Computed values

| Crystal | Space group | System | Theory | Result |
|---|---|---|---|---|
| AgCd2GaS4 | I-42m, tetragonal | (101) surface plane, terminated by a half-occupied layer of Ag over S | r2SCAN meta-GGA | outward relaxation of surface Ag atoms relative to the slab center -0.99 Å |
| Gd2O4Sr | Pnma, orthorhombic | (100) surface plane, terminated by a half-occupied layer of Sr over O, O and Gd | r2SCAN meta-GGA | outward relaxation of surface Sr atoms relative to the slab center -0.24 Å |
| zinc-blende BP | F-43m | (110) surface, ending in BP over BP | r2SCAN meta-GGA | outward relaxation of surface B atoms relative to the slab center -0.34 Å; outward relaxation of surface P atoms relative to the slab center 0.13 Å |
| ordered ZrAsTe0.5Se0.5 | Imm2, orthorhombic | (010) surface plane, terminated by As over Zr2TeSe | r2SCAN meta-GGA | outward relaxation of surface As atoms relative to the slab center -0.09 Å |
| Ti2Ni2Ir2ZnAl | P-4m2 | (001) surface, ending in half a plane of TiZn over NiIr | r2SCAN meta-GGA | outward relaxation of surface Ti atoms relative to the slab center -0.41 Å; outward relaxation of surface Zn atoms relative to the slab center -0.26 Å |
| AlLa3S7Ti | P63, hexagonal | (11-20) surface plane, terminated by La over LaS2 | r2SCAN meta-GGA | outward relaxation of surface La atoms relative to the slab center -0.35 Å |
| AlBa3FO4 | Pnma, orthorhombic | (100) surface plane, terminated by O (out of OF) over F (out of OF), 2 Ba, Al, 2 O, Ba, O, O, Ba, 2 O, Al, 2 Ba, OF, OF and 2 Ba | r2SCAN meta-GGA | outward relaxation of surface O atoms relative to the slab center -0.24 Å |
| Li8SiO6 | P63cm | (21-30) surface, ending in LiO (out of Li2O) over LiO (out of Li2O), Li (out of Li2O), Li3O3, Li (out of Li2O) and Li | r2SCAN meta-GGA | outward relaxation of surface Li atoms relative to the slab center -0.06 Å; outward relaxation of surface O atoms relative to the slab center -0.18 Å |